Computed values

orthorhombic Cu₄Ni₂PtRh in No. 42 by r2SCAN-L (remark: doubtful: it includes the strain energy of another functional's geometry) → alloy formation enthalpy from the Pmm2 parent compounds PtNiCu₂ and RhNiCu₂ 0.414 meV/atom